First-principles data

| formula | case | theory | remark | result |
|---|---|---|---|---|
| amorphous InGaZnO4 surface at a coverage of 6.9 OH per nm² | surface O atom (bonded to Ga, and to Hf of the adsorbate; 0.5 Å below the adsorbate-free surface's top heavy atom) beside the adsorbed product of the step O-Hf(NMe2)3* + H2O → O-Hf(NMe2)2(OH)* + HNMe2 (earlier: Hf(NMe2)4 binds at O-H and loses NMe2 as HNMe2), coverage 0.86 per nm² | r2SCAN+rVV10 | one small patch, and a learned potential made the glass; the surface is metastable, as it has a lower form; the product may have lower forms | d_O-Ga 1.84 Å; O–Hf bond length to the adsorbate 1.92 Å |
| (OH + H)/GaAs(110) (one Ga-OH bond per top Ga, one As-H bond per top As) | surface O atom (bonded to Ga, and to Ti of the adsorbate; 0.1 Å below the adsorbate-free surface's top heavy atom) beside the adsorbed product of the step O-H* + TiCl4 → O-TiCl3* + HCl, coverage 0.74 per nm² | r2SCAN+rVV10 | the surface is metastable, as it has a lower form; the product may have lower forms | d_O-Ga 1.87 Å; O–Ti bond length to the adsorbate 1.70 Å |